Computed values

hydroxylated monoclinic HfO2(001), with 7.6 bridging OH per nm², C atom (in C4HF6; bonded to 2 C and F) of reacted hexafluorobutadiene (turned into C4HF6 (with H from the slab, on Hf and O)), coverage 0.95 per nm² by r2SCAN+rVV10 (remark: other products may be lower) -> shortest C–C bond length 1.33 Å, longest C–C bond length 1.46 Å, C–F bond length 1.34 Å, vertical distance above the highest heavy atom of the adsorbate-free surface 3.0 Å
clean, symmetrically dimerized (2×1) diamond(100) surface, surface C atom (bonded to 3 C, and to C of the adsorbate; 0.2 Å above the adsorbate-free surface's top heavy atom) beside reacted SiMe3(NMe2) (split into C4H12NSi (on C) and CH3 (on C)), θ = 0.99 nm⁻² by r2SCAN+rVV10 (remark: other products may be lower) -> shortest C–C bond length 1.54 Å, longest C–C bond length 1.67 Å, C–C bond length to the adsorbate 1.52 Å
a-Al₂O₃ (7.2 OH/nm²), C atom (in a molecule with no bond to the surface; bonded to 3 C and Pt) of intact adsorbed Pt(MeCp)Me3, θ = 0.90 nm⁻² by r2SCAN+rVV10 (remark: one small patch, and a learned potential made the glass; the surface is metastable, as it has a lower form) -> shortest C–C bond length 1.42 Å, longest C–C bond length 1.49 Å, C–Pt bond length 2.36 Å, vertical distance above the highest heavy atom of the adsorbate-free surface 1.4 Å